Computed values

Crystal, Case, Method, Result
the transition state of the gas-phase reaction HN(CH3)2 + cyclo[OSiH2OSiH2OSiH2] → CH3N(CH3)SiH2OSiH2OSiH2OH, singlet path; second reactant: a molecular model of a siloxane ring of three Si; surface modeled: silica, ωB97X-D3(BJ), incipient Si–N bond distance 1.84 Å; Si–N Mayer bond order (forming bond) 0.81
first intermediate in the aqueous cleavage of the Si-N bond of Si(NH2)2(OH)-NHSiH3 (a cluster model of silicon nitride) by acid hydrolysis with H3O⁺, "no further explicit waters, etchant at 1 mol/L, associative path; at this point: adduct", B3LYP-D4/C-PCM, silicon–nitrogen separation along the bond to the leaving group 1.725 Å